{"compound": "rhombohedral Ge1 Si1", "space_group": "R3̄m", "system": "under biaxial strain of +3% in the (101̄0) plane, other dimensions fixed", "method": "PET-OMat-S (machine-learned potential)", "E(ε) − E(0) [meV per atom]": 20.75, "mean in-plane stress σ∥ (positive = tensile) [GPa]": 4.697}
{"compound": "orthorhombic Ba1 O6 Sr1 Zr2", "space_group": "Amm2", "system": "-1% (001) biaxial strain", "method": "rigid-ion Morse (force field)", "remark": "doubtful", "E(ε) − E(0) [meV per atom]": 3.169, "mean in-plane stress σ∥ (positive = tensile) [GPa]": -3.550}
{"compound": "rhombohedral Al5 As2 N2 P1", "space_group": "R3m", "system": "-1.6% uniaxial deformation along [0001]", "method": "PBE", "E(ε) − E(0) [meV per atom]": 2.444, "uniaxial stress (tension positive) [GPa]": -2.807}
{"compound": "orthorhombic Pb7 S4 Se4 Sn1", "space_group": "Cmmm", "system": "under biaxial strain of -1.5% in the (100) plane, other dimensions fixed", "method": "PBEsol", "E(ε) − E(0) [meV per atom]": 5.384, "mean in-plane stress σ∥ (positive = tensile) [GPa]": -2.154}
{"compound": "monoclinic Ge5 Si11", "space_group": "Pm", "system": "under biaxial strain of +2% in the (010) plane, other dimensions fixed", "method": "PET-OMAD-S (machine-learned potential)", "E(ε) − E(0) [meV per atom]": 10.03, "mean in-plane stress σ∥ (positive = tensile) [GPa]": 3.689}
{"compound": "Li2PbSn", "space_group": "P4/mmm", "system": "+1.5% uniaxial strain along [110]", "method": "vdW-DF-cx", "remark": "doubtful", "E(ε) − E(0) [meV per atom]": 0.691}
{"compound": "hexagonal Co2 Mo1 Ru4 W1", "space_group": "P6̄m2", "system": "-2% (0001) biaxial strain", "method": "PET-OMat-S (machine-learned potential)", "E(ε) − E(0) [meV per atom]": 15.47, "mean in-plane stress σ∥ (positive = tensile) [GPa]": -9.693}
{"compound": "cubic Co1 Cu8 Ni3", "space_group": "Pm3̄m", "system": "-1.2% (110) biaxial strain", "method": "SevenNet-l3i5 (machine-learned potential)", "E(ε) − E(0) [meV per atom]": 0.557, "mean in-plane stress σ∥ (positive = tensile) [GPa]": -0.726}
{"compound": "trigonal Ge1 Si2 Sn1", "space_group": "P3m1", "system": "-2% (0001) biaxial strain", "method": "GFN1-xTB (tight binding)", "E(ε) − E(0) [meV per atom]": 8.340, "mean in-plane stress σ∥ (positive = tensile) [GPa]": -2.718}
{"compound": "orthorhombic Hf1 O8 Ti3", "space_group": "C222", "system": "-2% (001) biaxial strain", "method": "PET-OMat-S (machine-learned potential)", "E(ε) − E(0) [meV per atom]": 6.323, "mean in-plane stress σ∥ (positive = tensile) [GPa]": -4.127}
{"compound": "Pt1 S1 Se3 Zr1", "system": "nanosheet, under an in-plane biaxial strain of -0.75%", "method": "PET-OMAD-S (machine-learned potential)", "E(ε) − E(0) [meV per atom]": 0.973, "mean in-plane 2D stress (positive = tensile) [N/m]": -0.576}
{"compound": "SrCaPt3O8", "space_group": "R3m", "system": "-1.6% uniaxial strain along [11-20]", "method": "PET-OMAD-S (machine-learned potential)", "E(ε) − E(0) [meV per atom]": 1.533, "uniaxial stress (tension positive) [GPa]": -2.244}
{"compound": "orthorhombic Br3 Cl3 Cs2 Pb2", "space_group": "Pmmm", "system": "+1.6% uniaxial deformation along [010]", "method": "SevenNet-0 (machine-learned potential)", "E(ε) − E(0) [meV per atom]": 1.270, "uniaxial stress (tension positive) [GPa]": 0.617}
{"compound": "rhombohedral Fe3 Ru1 Si4", "space_group": "R3", "system": "-1% (0001) biaxial strain", "method": "PBEsol", "E(ε) − E(0) [meV per atom]": 3.455, "mean in-plane stress σ∥ (positive = tensile) [GPa]": -4.875}
{"compound": "trigonal Co2 Ni1 Si6", "space_group": "P3̄m1", "system": "under biaxial strain of -1.5% in the (0001) plane, other dimensions fixed", "method": "GFN1-xTB (tight binding)", "E(ε) − E(0) [meV per atom]": 6.482, "mean in-plane stress σ∥ (positive = tensile) [GPa]": -5.320}
{"compound": "hexagonal F1 La1 Mg2 Te3", "space_group": "P6̄m2", "system": "+0.8% (0001) biaxial strain", "method": "PBEsol", "E(ε) − E(0) [meV per atom]": 1.222, "mean in-plane stress σ∥ (positive = tensile) [GPa]": 1.040}